Computed values

* TiMo2Ge6 (space group C222), Al_Ge (next to 5 Ge, 2 Mo and 3 Ti), substitution level 1/24: DFT (LDA) (remark: doubtful: it includes the strain energy of another functional's geometry) substitution energy -0.46 eV
* ZrIrRhIn (space group I-4m2), Co_Ir, substitution level 1/8: HSE12s density of states within about 0.4 eV of the Fermi level 0.206 states/eV per atom
* Ca6RhPt (space group Amm2), neutral Va_Ca (site 1 of 4), 24-atom supercell: DFT-PBEsol density of states within about 0.4 eV of the Fermi level 0.596 states/eV per atom
* RbK3Au2P2 (space group Pm), neutral Au_i, 32-atom supercell, elemental reference states: hybrid DFT (HSE06) (remark: doubtful: it includes the strain energy of another functional's geometry) formation energy 1.74 eV
* (110) TiAu2Cu surface (space group P4/mmm), film 8.4 angstroms in thickness: DFT (r2SCAN) work function 4.52 eV
* Sr2ZnSb2 (space group Ibam): BEEF-vdW (remark: doubtful: it includes the strain energy of another functional's geometry) formation energy -0.84 eV/atom
* MnAlSi (space group I4mm): hybrid DFT (HSE06) theoretical band gap 2.05 eV
* Ni3CuAl4 (space group Im-3m), neutral Al_Cu, 32-atom supercell: SG4 density of states within about 0.4 eV of the Fermi level 0.311 states/eV per atom
* (110) LaNiAu2 surface (space group Cmcm), film 11.5 angstroms in thickness: vdW-DF3-opt2 work function 4.64 eV
* (010) Pb3S2Se surface (space group P21/m), film 4.2 angstroms in thickness: DFT (r2SCAN) ionization potential 4.96 eV
* (001) TiTaSb surface (space group I4/mmm), film 14.3 angstroms in thickness: vdW-DF-cx work function 3.36 eV
* Zr2Ti2PdAu (space group I-4m2): WC density of states within about 0.4 eV of the Fermi level 0.783 states/eV per atom
* ScAgSn (space group P63mc): BEEF-vdW density of states within about 0.4 eV of the Fermi level 0.325 states/eV per atom
* (11-20) Ru2Rh2Co3 surface (space group R3m), film 6.5 angstroms in thickness: DFT-PBEsol work function 4.54 eV
* (100) In2Te surface (space group Cmcm), film 8.7 angstroms in thickness: SCAN+rVV10 theoretical band gap 0.00 eV
* L12 Fe3Pt, Co_Pt, substitution level 1/8: HSE12s density of states within about 0.4 eV of the Fermi level 0.381 states/eV per atom, spin polarisation near the Fermi level -42.84 %, net spin moment of the cell 81.12 μB, largest spin moment on one atom 3.429 μB